DFT results

| Crystal | Symmetry | Method | Remark | Formation energy per atom [eV atom⁻¹] |
|---|---|---|---|---|
| AlSiSe | R3̄m | DFT-LDA | - | -0.50 |
| SrMgCu2Ge2 | P-3m1 | PBEsol+SOC | doubtful: it includes the strain energy of another functional's geometry | -0.37 |